Q: What does r2SCAN+U give for hexagonal Li8CoO6 [P6_3cm]?
A: The magnetic moment is 0.33 μB/atom.